DFT results

anisotropic Eliashberg theory in PBEsol predicts that Y3InO (Pm-3m) has a superconducting transition temperature from anisotropic Eliashberg theory of 0.1 K. r2SCAN gives Zr6CuGa (Pm-3) a theoretical band gap of 0.00 eV. r2SCAN gives kotoite (trimagnesium diborate) a m_e* of 0.46 m0. r2SCAN+rVV10 predicts that HgTi2Si2N5 (R-3m) has a fraction of incident solar radiation absorbed by a flat surface of 49 %, a −Re(ε)/Im(ε) at a wavelength of 633 nm of 0.42 and a 633 nm reflectivity of 46 %. r2SCAN+rVV10 gives HgSn2S5 (P2_1/m) a net magnetic moment μ of 0.00 μB per atom. r2SCAN+rVV10 predicts that KCo2Se2 (I4/mmm) has a mass density of 5.14 g cm⁻³, a decomposition energy (negative if stable) of 18 meV atom⁻¹, a cohesive energy of 3.86 eV atom⁻¹ and an electronic DOS g(E_F) of 0.43 per eV per atom. r2SCAN gives Li2SrZrF8 (I-4) a mass density of 3.92 g cm⁻³, a decomposition energy (negative if stable) of 4 meV atom⁻¹ and a cohesive energy of 5.31 eV atom⁻¹. r2SCAN+rVV10 predicts that Na5Ba2O (P-3m1) has a net magnetic moment μ of 0.00 μB per atom. r2SCAN gives Li2PdAg2 (I4/mmm) a mass density of 7.58 g cm⁻³, a decomposition energy (negative if stable) of 21 meV atom⁻¹, a cohesive energy of 2.83 eV atom⁻¹ and an electronic DOS g(E_F) of 0.23 per eV per atom. r2SCAN gives triclinic rubidium niobate a mass density of 4.30 g cm⁻³, a decomposition energy (negative if stable) of -59 meV atom⁻¹ and a cohesive energy of 5.87 eV atom⁻¹. HSE06 predicts that NaInBr2 (Cmcm) has a theoretical minimum direct band gap of 1.91 eV. perturbation theory (r2SCAN) gives ordered Cd0.25Zn0.75S (P-43m) an ε_inf specified in the AMSET settings of 5.5. anisotropic Eliashberg theory in r2SCAN predicts that CaYSi4 (I-4m2) has an anisotropic Migdal–Eliashberg critical temperature T_c calculated with r²SCAN of 2.6 K. HSE06 predicts that lead dibromide (R-3m) has a theoretical band gap of 3.38 eV. In the lab, PbBr2 (Pnma) shows a band gap of 4.23 eV (from exciton spectrum). HSE06 predicts that LaO3H3 (C2/m) has a ΔE_f of -1.91 eV atom⁻¹. In experiments on LaO3H3 (P63/m), the formation enthalpy is -1415.5 kJ/mol. Boltzmann equation in PET-MAD, on a structure that the potential relaxed and DFT didn't predicts that CuAlSi2P4 (Pmn2_1) (temperature: 300) has a coherence (tunnelling) conductivity normalised to total κ_L at 300 K (BTE, MLIP force constants) of 1 %, a proportion of heat-carrying phonon scattering due to 4-phonon interactions at 300 K (Peierls-Boltzmann equation, machine-learning force field) of 6 % and a phonon mean free path at which the normalized cumulative κ_L reaches 0.5 (BTE with an MLFF, T = 300 K) of 258.1 nm.